DFT results

Crystal; Symmetry; System; expt.; Theory; Result
Al4As4GaSb; R3m, rhombohedral; neutral Ga on the Al site (site 3 of 4), simulation box of 40 atoms; -; LDA; "calculated largest energy gap near the Fermi level 0.433 eV; calculated HOMO-LUMO gap 0.433 eV"
Hf2S6Sn; -; neutral Sn on the S site (next to 2 Hf and 1 Sn) in a sheet, simulation box of 27 atoms; -; PBEsol; calculated largest energy gap near the Fermi level 0.388 eV
NaSb2Te4Tl; P-1, triclinic; neutral Sb monovacancy, simulation box of 32 atoms; -; PBEsol; "calculated largest energy gap near the Fermi level 0.582 eV; calculated HOMO-LUMO gap 0.000 eV"
wurtzite magnesia; P6_3mc, hexagonal; neutral O self-interstitial, simulation box of 36 atoms; undoped MgO (rock-salt, Fm-3m): band gap 7.8 eV (approximate); PBE0; "calculated largest energy gap near the Fermi level 5.806 eV; calculated HOMO-LUMO gap 5.806 eV"